DFT results

Crystal & Space group & System & Method & Remark & Result \\
\hline
silicon (Si) & - & Au interstitial, spin magnetic moments of 1 and 0 μB in charge states 0 and -1, respectively, metastable in charge state 0 & HSE06 & one charge is never the lowest (negative U) & configuration coordinate displacement ΔQ for the 0/-1 transition 23.65 amu^½ Å; peak atomic displacement for the 0/-1 charge-state pair 1.58 Å \\
monoclinic hafnium oxide & P2_1/c, #14 & substitutional Li on the Hf site, spin state with total moment 2 μB for defect charge +1 and 1 μB for defect charge 0 & HISS & the same atoms are lower as another defect & configuration coordinate displacement ΔQ for the +1/0 transition 2.95 amu^½ Å; peak atomic displacement for the +1/0 charge-state pair 0.46 Å \\
β-Si3N4 & P63/m & P on Si's site, net spin 1 μB at charge 0 and 0 μB at charge -1, in a metastable form at charge 0 & HSE06 & one charge is never the lowest (negative U); it has rearranged away from the named sites & configuration coordinate displacement ΔQ for the 0/-1 transition 8.27 amu^½ Å; peak atomic displacement for the 0/-1 charge-state pair 1.37 Å \\
4H-SiC & P63mc & Be on C's site, on the quasi-cubic site of C, net spin 1 μB at charge -1 and 0 μB at charge -2 & HISS & the same atoms are lower as another defect & configuration coordinate displacement ΔQ for the -1/-2 transition 0.96 amu^½ Å; peak atomic displacement for the -1/-2 charge-state pair 0.08 Å \\
α-quartz silica & P3_221, #154 & substitutional Nb on the Si site, spin state with total moment 0 μB for defect charge +1 and 1 μB for defect charge 0 & DD-r²SCAN & - & configuration coordinate displacement ΔQ for the +1/0 transition 3.16 amu^½ Å; peak atomic displacement for the +1/0 charge-state pair 0.32 Å \\